{"compound": "Cu2Rh4Sc2B", "space_group": "I4/mmm, tetragonal", "method": "DFT-PBEsol", "bulk modulus B [GPa]": 191}
{"compound": "α-quartz SiO2", "space_group": "P3221", "system": "at 12 GPa", "method": "AM05", "calculated E_gap [eV]": 6.63, "measured": "SiO2 (quartz, P3121) at ambient pressure: band gap = 9.0 eV (approximate)"}
{"compound": "ZrTl2F6", "space_group": "P-3m1, trigonal", "system": "under biaxial strain of +1% in the (0001) plane", "method": "DFT (r2SCAN)", "strain energy Es [meV atom⁻¹]": 0.533, "avg. in-plane stress (+ = tension) [GPa]": 0.490}
{"compound": "orthorhombic Cu2GeSe3", "space_group": "Imm2", "method": "DFT (r2SCAN)", "N(E) within ~0.2 eV of EF [states/eV per atom]": 0.129}
{"compound": "ordered ZnS0.25Se0.25Te0.5", "space_group": "I-42m, tetragonal", "method": "DFT (r2SCAN)", "enthalpy of formation [eV per atom]": -0.70}
{"compound": "SnAg2SeTe2", "space_group": "Cmc2_1, orthorhombic", "method": "DFT-PBEsol", "frequency of the lowest Γ-point optical mode (negative values denote imaginary frequencies) [cm^-1]": 20.96, "average lattice thermal conductivity at 300 K [W/mK]": 0.897, "mean phonon thermal conductivity κph at 300 K, excluding phonon-isotope scattering [W/mK]": 0.900}
{"compound": "Ga2InYN4", "space_group": "I-4, tetragonal", "method": "DFT-PBEsol", "remark": "without LO-TO splitting", "highest phonon wavenumber at q = 0 (without LO–TO splitting) [cm^-1]": 623}
{"compound": "ordered Ge0.8Sn0.2Te", "space_group": "Immm, orthorhombic", "method": "PET-OMAD-S (machine-learned potential)", "bulk modulus B [GPa]": 49}
{"compound": "IrPt2Pd", "space_group": "P4/mmm", "method": "PET-OMat-S (machine-learned potential)", "average volume per atom [Å^3/atom]": 15.2}
{"compound": "Ga2AlAs3", "space_group": "I-4m2", "system": "+2% biaxial strain in the (001) plane, other dimensions held", "method": "PET-OMAD-S (machine-learned potential)", "strain energy Es [meV atom⁻¹]": 7.897, "avg. in-plane stress (+ = tension) [GPa]": 2.653}
{"compound": "defect chalcopyrite Ga2ZnTe4", "method": "DFT (r2SCAN)", "crystallographic density Dx [g cm⁻³]": 5.512, "mean nearest-neighbour distance [Å]": 2.643, "lattice parameter along the a axis [Å]": 6.018, "unit-cell edge length c [Å]": 11.90, "average Zn-site bond length (4 nearest neighbors) [Å]": 2.662, "measured": "density = 5.67 g/cm³ (defect chalcopyrite, structure type marked uncertain), a = 5.937, c = 11.87 Å (defect chalcopyrite, 298 K, structure assignment uncertain)"}
{"compound": "Si3GeO8", "space_group": "P1", "method": "PET-OMat-S (machine-learned potential)", "average volume per atom [Å^3/atom]": 15.9}